Computed values

When KBSe₄ (space group C2/c, #15) is calculated with r²SCAN+rVV10, the K 3p orbital occupancy per atom is 6.0, the DOS-weighted average of E − E_VBM over occupied K 3p states is -13.52 eV, the B 2p orbital occupancy per atom is 2.4, the Se 4p orbital occupancy per atom is 4.3 and the DOS-weighted average of E − E_VBM over occupied Se 4p states is -2.64 eV.
We ran r²SCAN+U on UTl₂CsBr₆ (space group P2₁/c, #14) and found that its Cs 5p orbital occupancy per atom is 6.0, its DOS-weighted average of E − E_VBM over occupied Cs 5p states is -8.95 eV, its Tl 6s orbital occupancy per atom is 2.0, its DOS-weighted average of E − E_VBM over occupied Tl 6s states is -5.30 eV, its Tl 6p orbital occupancy per atom is 0.7 and its U 6d orbital occupancy per atom is 1.7.